DFT results

formula & space group & functional & result \\
\hline
Sr$_3$BrCl$_5$ & Amm2, #38 & r²SCAN & density 3.516 g/cc; mean distance to the closest neighbouring atom 2.985 Å; cell parameter a 4.529 Å; cell parameter along the b axis 12.97 Å; lattice parameter c 8.361 Å; average nearest-neighbor distance at the 9-coordinate Sr site 3.179 Å \\
CaAl3 & Fm-3m & r²SCAN & density 2.505 g/cc; mean distance to the closest neighbouring atom 2.964 Å; cell parameter a 6.846 Å; average nearest-neighbor distance at the 8-coordinate Al site 2.964 Å \\